First-principles data

Task: estimate the HSE06 result for a vacancy on the gallium sublattice paired with a germanium-on-gallium substitution in β-Ga2O3 (charge 0, spin 1, on the Ga site with 4 O at a mean 1.84 Å and the Ga site with 4 O at a mean 1.84 Å, about C2h symmetry).
Answer: N↑ − N↓ summed over all Ga atoms -0.03 electrons, N↑ − N↓ summed over all Ge atoms 0.00 electrons and N↑ − N↓ summed over all O atoms 2.03 electrons

Q: What does HSE06 give for a vacancy on the zinc sublattice paired with a silicon-on-gallium substitution in ZnGaInO4 [P2/m] (row-wise ordering of Ga and Zn, pseudo-C1 defect with charge q = 0 and electron spin S = 1/2) (remark: this charge is never the stable one)?
A: The N↑ − N↓ summed over all Ga atoms is -0.01 electrons, the N↑ − N↓ summed over all In atoms is 0.00 electrons, the N↑ − N↓ summed over all O atoms is 1.01 electrons, the N↑ − N↓ summed over all Si atoms is 0.00 electrons and the N↑ − N↓ summed over all Zn atoms is 0.01 electrons.

Q: What does r²SCAN on HSE06 geometries give for a vacancy on the gallium sublattice paired with an oxygen-on-nitrogen substitution in hexagonal GaN (q = -1, S = 1/2, approximately C1 symmetry)?
A: The N↑ − N↓ summed over all Ga atoms is -0.02 electrons, the N↑ − N↓ summed over all N atoms is 1.02 electrons and the N↑ − N↓ summed over all O atoms is 0.00 electrons.